crystal & space group & case & theory & remark & result \\
\hline
Ag2RhMg3 & - & thin film exposing the (101) face, thickness: approx. 9 Å, indexing: ordered cell, substitution: Au for outermost Ag & PBEsol & - & average distance from each atom to its closest neighbor 2.693 Å; z_max − z_min of the atomic positions 8.156 Å; substituent–host NN distance in the slab 2.674 Å \\
tetragonal In7AuSr2 & P4mm & neutral In-on-Sr antisite defect (next to 4 Au and 12 In), supercell size: 30 atoms & r2SCAN & - & mean outward NN displacement Δr around the defect -0.047 Å; largest atomic shift in the host crystal 1.940 Å \\
Ir5Mn & - & thin film exposing the (010) face, film thickness ~11 Å & HSE06 & - & magnetic moment per atom 0.43 μB per atom \\
rhombohedral ordered PbSe0.4Te0.6 & R-3m & (11-20) surface, d_slab = 8.9 Å & r2SCAN & - & electron affinity 3.64 eV \\
orthorhombic Pt2FeV & Pmmn & (100) surface, d_slab = 4.3 Å & PBEsol & doubtful & WF 5.07 eV \\
Ta2Mo3C2N3 & P3m1 & - & HISS & doubtful & density of electronic states g(E) within roughly 0.4 eV on either side of the Fermi level 0.163 states/eV per atom \\
monoclinic AuCa2Ge2 & C2/m & Ta incorporated on the Ca sublattice (11-fold site), 1/12 substitution & HSE06 & - & substitutional energy 3.07 eV \\
cubic PtCo4Ti & F-43m & Rh incorporated on the Co sublattice, 1/16 substitution & r2SCAN & doubtful & substitutional energy 0.13 eV \\
hexagonal AlPt5 & P-62m & - & HSE06 & - & theoretical band gap 0.00 eV \\
VNbO4 & C2/m & (110) surface, 11.0 Å film & vdW-DF & doubtful: it includes the strain energy of another functional's geometry & specific surface energy 0.78 J/m2 \\
monoclinic MoTiSeTe3 & C2/m & nanosheet, 2L & HSE06 & - & density of electronic states g(E) within roughly 0.2 eV on either side of the Fermi level 0.343 states/eV per atom \\
orthorhombic RhIr & Pmmn & (110) surface, d_slab = 11.0 Å & r2SCAN & - & average distance from each atom to its closest neighbor 2.657 Å; vertical distance between the film's topmost and bottommost nuclei 8.779 Å; minimum nearest-neighbour distance 2.634 Å \\
Y2IrPd3Ga4 & P-4m2 & Al substituting for Ga (site 2 of 3), 1 in 12 & BLYP & - & density of electronic states g(E) within roughly 0.4 eV on either side of the Fermi level 0.565 states/eV per atom \\
hexagonal Sn3AlZr5 & P63/mcm & Si incorporated on the Al sublattice, 1/4 substitution & r2SCAN & - & unit-cell parameter a 8.698 Å; c-axis lattice parameter 5.895 Å; mean dopant–neighbour distance over the 8 closest atoms 2.764 Å; relative change in volume per atom -0.289 % \\
Bi2AuY & - & thin film exposing the (101) face, t_film ≈ 8 Å, surface ∥ parent {112}_tet, Sb replacing the outermost Bi & HSE06 & - & WF 4.25 eV \\
MnS2 & R-3m & sheet, 4 layers & LDA & - & magnetic moment per atom 0.81 μB per atom \\
tetragonal AgNi2Zr2 & P4/mbm & - & EAM (force field) & - & frequency of the lowest Γ-point optical mode (negative values denote imaginary frequencies) 77.04 1/cm \\
monoclinic Au2Pd3Cr & P2/m & Pt incorporated on the Pd sublattice (next to 6 Au, 2 Cr and 4 Pd), 1/12 substitution & HSE06 & - & density of electronic states g(E) within roughly 0.4 eV on either side of the Fermi level 0.319 states/eV per atom; net μ_spin per cell 0.001 Bohr magnetons; max. atomic spin moment ms 3.695 Bohr magnetons \\
trigonal Zr4CN3 & P-3m1 & (11-20) surface, d_slab = 8.0 Å & r2SCAN+D3(BJ)-ATM & - & WF 3.62 eV \\
rhombohedral Al6Ag & R-3m & - & MS0 & - & density of electronic states g(E) within roughly 0.4 eV on either side of the Fermi level 0.329 states/eV per atom \\
monoclinic BiAuPtBaSb & P21/m & - & r2SCAN & - & minimum nearest-neighbour distance 2.697 Å \\
HfV2Mo3Si3 & Amm2 & - & r2SCAN & - & heat of formation -0.46 eV/atom \\
tetragonal GaHfS & P4/nmm & neutral vacant Hf site, supercell size: 24 atoms, reference: pure elements & HSE06 & doubtful: it includes the strain energy of another functional's geometry & E_form 4.07 eV \\
Cu2AgRu & - & thin film exposing the (11-20) face, around 8 angstroms thick, outermost silver swapped out for platinum & HISS & - & WF 4.71 eV \\
MgBeCdSe3 & Cc & - & PBEsol & - & volume 23.1 Å³ per atom \\
tetragonal Pd4SiP & I41/amd & (110) surface, d_slab = 4.0 Å & optB88-vdW & - & WF 5.01 eV \\
tetragonal PtMn2Ge & P4/mmm & - & r2SCAN & - & unit-cell parameter a 3.938 Å; c-axis lattice parameter 3.852 Å \\
orthorhombic NiCo3Ti2Ge4 & C222 & - & LDA & doubtful: it includes the strain energy of another functional's geometry & heat of formation -0.34 eV/atom \\
orthorhombic AgScSrTe2Se & Cmc21 & - & PET-OMat-S+D3(BJ) (machine-learned potential) & - & heat of formation -1.20 eV/atom \\
trigonal Ga6RhSr2 & P-3m1 & (10-10) surface, d_slab = 20.8 Å & PBEsol & - & WF 2.72 eV \\
orthorhombic ReW3S4Se4 & Pmm2 & neutral Se-on-W antisite defect (site 1 of 3), supercell size: 24 atoms & r2SCAN+rVV10 & - & density of electronic states g(E) within roughly 0.4 eV on either side of the Fermi level 0.375 states/eV per atom; spin polarisation of the electronic states near the Fermi level 3.52 %; net μ_spin per cell 0.556 Bohr magnetons; max. atomic spin moment ms 0.263 Bohr magnetons \\
orthorhombic ordered Mg0.5Cd0.25Zn0.25Te & Pmm2 & - & SG4 & - & theoretical width of the largest electronic gap close to EF 1.492 eV; theoretical E_LUMO − E_HOMO 1.492 eV \\